Calculated properties

* Sr single atom + V_Se(top) in free-standing 1T-HfSe2 monolayer, at the energy maximum along the penetration reaction coordinate: r2SCAN+rVV10 (remark: the spin state depends on the k-mesh) Hirshfeld spin moment of Sr 0.00 μB, total magnetisation 0.0 μB